Simulation summary

Mg2Pd4Pt2B (I4/mmm)
functional: sX-LDA
theoretical bandgap: 0.00 eV